| Crystal | Symmetry | System | Functional | Remark | Result | experimental value |
|---|---|---|---|---|---|---|
| Ni | Fm-3m | - | PBE | - | magnetic moment 0.6 μ_B/atom | saturation moment per atom 0.6 μB (fcc) |
| Ge₂HfSi₄Ta₂(001) slab | C222 | 13.4 Å thick film | PBEsol | - | density of states N(E) averaged over approximately EF ± 0.2 eV 0.491 states/eV per atom | - |
| Mn2SbAs | P-6m2 | - | PBE | - | volume per atom 18 Å³ per atom | - |
| NbO₄W | I-4m2 | - | RPBE | doubtful: it includes the strain energy of another functional's geometry | E_form -2.0 eV atom⁻¹ | - |